| formula | space group | case | method | remark | result |
|---|---|---|---|---|---|
| (100)-oriented Au7Ca3Pd2 surface | C2/m | 9.0 Å slab | r²SCAN | - | workfunction 3.88 eV |
| copper(I) hexafluoroantimonate (CuSbF6) | R-3 | neutral F self-interstitial, cell size N_atoms = 32 | r²SCAN | - | DOS within ~0.4 eV of E_F 0.259 states/eV per atom; near-E_F spin polarization -73.09 %; total magnetization of the cell 1.011 μB; maximum atom-resolved spin moment 0.316 μB |
| Ti3RhPt2 | - | (110) film, about 8 Å thick ({110} on the underlying tetragonal axes), with Ni for the outermost Pt | HISS | - | theoretical band gap 0.00 eV |
| GaInMg4Rh6 | I4/mmm | - | GGA-PBEsol | - | bulk modulus B 145 GPa |
| lithium hexafluorostannate (Li2SnF6) | P4_2/mnm | (001) face, 13.8 Å slab | r²SCAN | - | IP 9.15 eV |
| MgSc2Ni | P4/mmm | neutral Sc vacancy, 32-atom cell | optPBE-vdW | - | DOS within ~0.4 eV of E_F 0.788 states/eV per atom |
| Br5K2Sb | C2 | - | GGA-PBEsol | - | enthalpy of formation -1.30 eV per atom |
| Ba3NSn | P6_3/mmc | neutral vacancy on the Ba sublattice, cell size N_atoms = 30 | r²SCAN+rVV10 | - | DOS within ~0.4 eV of E_F 0.909 states/eV per atom |
| AlCu2GaPd2Zr2 | P-4m2 | neutral Ga-on-Al antisite defect, pure-element reservoirs, 32-atom supercell | GGA-PBEsol | - | formation energy E_f 0.21 eV |
| AuI3Na | C2/m | - | WC | doubtful | hole effective mass (harmonic mean over directions) 1.028 m_0 |
| Sn5Si4Ge | Cm | - | GGA-PBEsol | - | V/N 27.0 Å³ per atom |
| PSZr | C2/m | neutral interstitial N, cell size N_atoms = 30 | HSE | - | DOS within ~0.4 eV of E_F 0.099 states/eV per atom |